First-principles data

Task: estimate the r²SCAN+rVV10 and r²SCAN result for CuGaTeSe in I212121.
Answer: hole polaron effective mass 0.53 m₀

Task: estimate the r²SCAN+rVV10 and r²SCAN result for CuIn3Se5 in P1, #1.
Answer: hole polaron effective mass 0.63 m₀

Q: What does r²SCAN give for In2O(PO4) in P-1, #2?
A: The hole polaron effective mass is 15 m₀.

Q: What does r²SCAN give for TaNbO5 in Cc, #9?
A: The hole polaron effective mass is 7.7 m₀.

Q: What does r²SCAN+rVV10 and r²SCAN give for ZrSeS in P3m1, #156?
A: The hole polaron effective mass is 0.62 m₀.

Q: What does r²SCAN give for La4NS3Cl3 in P63mc, #186?
A: The hole polaron effective mass is 3.1 m₀.

Q: What does r²SCAN give for SbO2 in Pna21?
A: The hole polaron effective mass is 8.8 m₀.

Task: estimate the r²SCAN result for Y4Al4O11 in Pm, #6.
Answer: hole polaron effective mass 2.1 m₀

Task: estimate the r²SCAN+rVV10 and r²SCAN result for ordered CdTe0.5S0.5 in I-42d, #122.
Answer: hole polaron effective mass 0.58 m₀

Task: estimate the r²SCAN+rVV10 and r²SCAN result for orthorhombic SiS2.
Answer: hole polaron effective mass 2.2 m₀

Task: estimate the r²SCAN+rVV10 and r²SCAN result for Mg2Cd3Se5 in I-4m2.
Answer: hole polaron effective mass 1.1 m₀

Q: What does r²SCAN give for LaSbO4 in P21/c, #14?
A: The hole polaron effective mass is 9.0 m₀.